Task: estimate the r²SCAN + harmonic transition-state theory result for He migration by the interstitial mechanism in NiSi (space group Pnma) (on the way He takes a site of Si and pushes that atom out, in the fastest direction, along [010], under 1 bar of He, as if the solution stayed dilute and no compound formed) (remark: not checked against measurements).
Answer: log10 permeability in atoms/(m·s) at 100 °C -49.6, log10 permeability in atoms/(m·s) at 400 °C -20.2 and log10 permeability in atoms/(m·s) at 800 °C -6.6

Q: What does HSE06 on r²SCAN+rVV10 geometries give for a freestanding (011)-oriented HfO$_{2}$ thin film 4 cation layers thick, cut from the ferroelectric orthorhombic Pca2_1 phase (polar along c, each face carrying 3 H$_{2}$O per 37 Å² cell, with 1 H⁺ fewer on the positive face and 1 more on the negative face) (remark: not checked against measurements; some molecules are loosely bound and turn easily; sensitive to the arrangement of H; the k-mesh can miss a band edge)?
A: The IE (positive polar face) is 7.33 eV, the ionization energy (IE) at the face with negative polarization charge is 7.41 eV, the EA (positive polar face) is 1.16 eV, the EA (negative polar face) is 1.25 eV and the calculated bandgap energy (counting any surface states) is 6.16 eV.

Task: estimate the HSE06 on r²SCAN geometries result for an In atom (bonded to 6 O at 2.09 to 2.39 Å) in amorphous In-Ga oxide (In:Ga = 3:1) (defect-free, quenched sample 1) (remark: such values missed their lab check, which had only other elements; a learned potential made the glass).
Answer: C_Q(¹¹⁵In) 313 MHz

Task: estimate the PBEsol result for wurtzite-structure Al$_{0.75}$Sc$_{0.25}$N with 8.33% of its cation sites occupied by Ga ((0001) film with ε$_{xx}$ = ε$_{yy}$ = -1% in the film plane, one Al$_{32}$Sc$_{12}$Ga$_{4}$N$_{48}$ SQS supercell, all dipoles reversed together via the layered hexagonal structure).
Answer: half the switched polarization along c 123.2 μC/cm2

Q: What does r²SCAN + T-matrix and Boltzmann transport give for Cd on C's site in C (space group Fd-3m) (charge +1, 3 unpaired electrons, no free-carrier scattering) (remark: this method missed its lab check on dopants that give free carriers; leaves out scattering by the defect's spin or reorientation)?
A: The lattice thermal conductivity at 300 K for a defect concentration of 1 × 10¹⁷ cm⁻³ is 2320 W/m·K, the lattice thermal conductivity at 300 K for a defect concentration of 1 × 10¹⁸ cm⁻³ is 2170 W/m·K, the phonon contribution to the thermal conductivity at 300 K with 1 × 10¹⁹ defects per cm³ is 1500 W/m·K and the lattice thermal conductivity at 300 K for a defect concentration of 1 × 10²⁰ cm⁻³ is 493 W/m·K.

Q: What does r2SCAN give for Ru on the Cu site at the (101)[010] symmetric tilt grain boundary of θ-CuAl$_{2}$ (1.08 solute atoms/nm²) (remark: a lower structure of the clean boundary exists)?
A: The shortest Ru–Al interatomic distance is 2.41 Å, the shortest Ru–Cu interatomic distance is 2.50 Å and the additional expansion perpendicular to the boundary plane vs. the clean boundary is 0.05 Å.

Q: What does r2SCAN give for an O atom (bonded to 1 In and 2 Ga; 2.89 Å from the defect) at an O vacancy holding one H (charge -1; as H on metal; the missing O was bonded to 2 In and 2 Ga; nearest metals Ga at 1.9 Å, Ga at 2.4 Å, In at 2.5 Å, In at 2.6 Å and In at 2.7 Å) in amorphous ternary oxide containing indium and gallium in a mole ratio of 1 to 2 (remark: not checked against measurements; a learned potential made the glass; metals trap two of the electrons, and in HSE06 such forms are almost never as stable as charge +1; without the cell's charged background, about 0.2 eV higher per unit of positive charge; with the core hole its sign may differ)?
A: The initial-state O 1s core-level shift (CLS) from the mean O binding energy in the defect-free film is 0.51 eV and the O 1s binding energy shift without final-state effects, relative to the same atom in the absence of the defect is 0.00 eV.

Task: estimate the B3LYP-D4/C-PCM with no outer waters result for aqueous [RuOF5]⁻ (octahedral, singlet) (remark: a closed shell was kept, though an open one is lower).
Answer: zero-point energy correction 35.1 kJ/mol and Ru coordination number 6

Task: estimate the RPBE at r²SCAN's lattice result for P on C's site in 4H-SiC (space group P63mc) (4H polytype, charge +1, C3v symmetry, atom: the defect's P, with 4 Si as neighbours).
Answer: highest local vibrational mode (LVM) frequency with only this atom allowed to move 477 cm⁻¹

Task: estimate the harmonic transition-state theory on RPBE//rev-vdW-DF2 result for the reaction Mo(Cp)* + O* → Mo(cyclo[CCHCHCHCH])* + OH* on Mo(321).
Answer: log10(k$_{f}$/s⁻¹) at 200 °C, per site at unit coverages 0.6, log10(k$_{f}$/s⁻¹) at 300 °C, per site at unit coverages 2.8, log10(k$_{f}$/s⁻¹) at 400 °C, per site at unit coverages 4.4 and log10(k$_{rev}$/s⁻¹) at 300 °C, per site at unit coverages 3.5

Q: What does transition-state theory on optB88-vdW//r²SCAN+rVV10 give for the reaction Mo(NtBu)2(NMe2)* + H2 → MoH(NtBu)2* + HNMe2 on amorphous Al$_{2}$O$_{3}$ surface with 7.2 OH groups per nm² after bis(tert-butylimido)bis(dimethylamido)molybdenum reacts with O-H* to form O-Mo(NtBu)2(NMe2)* and release dimethylamine (A = 2.22 nm², P = 10 Pa) (remark: not checked against measurements; one patch of a glass that a learned potential made; the precursor's own reaction is doubtful; the slab has a lower form)?
A: The log₁₀ of the net reaction rate per surface site (s⁻¹) at 150 °C, side reactions ignored is -13.1, the log₁₀ of the net reaction rate per surface site (s⁻¹) at 250 °C, side reactions ignored is -10.1, the log₁₀ of the net reaction rate per surface site (s⁻¹) at 350 °C, side reactions ignored is -8.1 and the log₁₀ of the net reaction rate per surface site (s⁻¹) at 450 °C, side reactions ignored is -6.6.

Q: What does RPBE//rev-vdW-DF2 give for the reaction RhH(PF3)4(g) + 2 Al(CH3)2Cl(g) → RhAl(s) + Al(CH3)Cl2(g) + 4 PF3(g) + 2 CH3(g) + CH4(g) (remark: this method missed its lab check, putting depositions too far uphill)?
A: The ΔE$_{elec}$ of reaction is 2.24 eV, the Gibbs reaction energy at 200 °C, all gases at 1 bar each is -1.42 eV, the Gibbs reaction energy at 300 °C, all gases at 1 bar each is -2.10 eV and the Gibbs reaction energy at 400 °C, all gases at 1 bar each is -2.77 eV.